Mn₄PbSe₂Te₃ [I4̄m2, no. 119], with the lattice vectors of PbCd₄Se₂Te₃ by PBEsol -> largest atomic spin magnetic moment 4.389 μ_B
cobalt monosilicide [C2/m, no. 12] by HSE12 -> computed bandgap energy 0.00 eV
Sn₃Ti₃Sc₂Zr [Amm2, no. 38] by r2SCAN+SOC -> N(E) within ~0.2 eV of EF 1.088 states/eV per atom
Cd₂AgCu₃Si₂Se₄Te₄ [C2, no. 5], with the lattice vectors of Cu₃AgCd₂Si₂S₄Te₄ by HSE12s -> computed direct band gap 1.302 eV